DFT results

Calculations on the orthorhombic HfMoO5 (100) surface [Pmn2_1, no. 31] (t_film = 9.6 Å) with PBE0@PBE yield an ionization energy of 8.56 eV.
Calculations on CdGeBr6 [R3] with GLLB-SC yield a theoretical band gap of 2.67 eV.